According to DFT (LDA), P42/nmc-phase HfO2 whose cation sites are 6.25% Pr and whose O sites are 1.56% vacant, the vacancies compensating the dopant (cell and ions relaxed to zero stress, single Hf30Pr2O63 SQS cell) (remark: not checked against measurements; the tetragonal cell is distorted, and is tetragonal only on average; 4f levels left out) has a calculated band gap E_g (counting any defect levels) of 4.23 eV.
At the HSE06 on r2SCAN+rVV10 geometries level, Y-doped layered hexagonal Ga0.75Sc0.25N (16.7% of cation sites, layers held flat) (cell and ions relaxed to zero stress, single Ga28Sc12Y8N48 SQS cell) (remark: this method missed its lab check) shows a calculated band gap E_g (counting any defect levels) of 2.42 eV.